First-principles data

[r2SCAN meta-GGA] Pr2PdAs2 (P63/mmc): formation energy = -1.51 eV/atom
[r2SCAN+U] CsMnFeF6 (Imma): largest atomic moment = 4.18 μB, magnetisation = 0.00 T, lead of parallel spins over the best other order = -75 meV per magnetic atom
[r2SCAN's bands fitted to HSE06's (with spin-orbit coupling)] Ag2AlBS4 (I-4): band gap of the bands used, in HSE06 with spin-orbit coupling = 3.20 eV
[r2SCAN meta-GGA] Zr3Zn3N (Fd-3m, No. 227): formation energy = -0.85 eV/atom
[Boltzmann equation in r2SCAN] Sc2GeSe (R-3m, No. 166): share of the lattice thermal conductivity that is tunnelling between modes at 300 K by the Boltzmann equation in r2SCAN = 0.91 %, mean width of the phonons, as a share of their frequency, at 300 K by the Boltzmann equation in r2SCAN = 0.62 %
[r2SCAN meta-GGA] ThTiO4(310) (I41/amd, No. 141): surface energy = 0.96 J/m2
[r2SCAN+U] Li2Co(CO3)2 (Fdd2, No. 43): largest atomic moment = 2.59 μB, magnetisation = 0.00 T, lead of parallel spins over the best other order = -1 meV per magnetic atom
[r2SCAN meta-GGA] La4CoNi (Pmc21, No. 26): mean linear thermal expansion at 300 K in the full quasi-harmonic approximation by r2SCAN = 7.8 10⁻⁶/K, share of the positive part of the expansion at 300 K that modes with a negative Grüneisen parameter cancel, by r2SCAN = 12 %, thermal stress on silicon for each kelvin (from the expansion by r2SCAN) = 0.30 MPa/K
[r2SCAN meta-GGA] WRh(011) (Pmma, No. 51): surface energy = 2.81 J/m2
[r2SCAN+rVV10] Hg2GeSe4(103) (I-4, No. 82): surface energy = 0.48 J/m2
[strained cells' levels (r2SCAN, without spin-orbit coupling)] Cd2SeS (P3m1): holes' deformation potential = 1.8 eV
[Boltzmann equation in r2SCAN] Ti(CO3)2 (Pa-3), temperature: 300: mean lattice thermal conductivity at 300 K by the Boltzmann equation in r2SCAN = 1.32 W/(m K), lattice thermal conductivity in its worst direction at 300 K by the Boltzmann equation in r2SCAN = 1.32 W/(m K), ratio of the best direction's lattice thermal conductivity to the worst's at 300 K by the Boltzmann equation in r2SCAN = 1.00, mean width of the phonons, as a share of their frequency, in r2SCAN at 300 K = 6.6 %